Simulation summary

1. trigonal InSb2Se6 in No. 162: r²SCAN+rVV10 bulk modulus 31 GPa